Simulation summary

cubic Co (Fm3̄m, no. 225), Ar trapped at a vacancy, ferromagnetic, Ar next to 12 Co by RPBE (remark: not checked against measurements; the small cell strains the interstitial, raising its energy) => interstitial Ar–vacancy binding energy without zero-point correction (positive = attractive) 4.69 eV, vacancy trapping energy of interstitial argon with zero-point correction (positive when trapping is favorable) 4.73 eV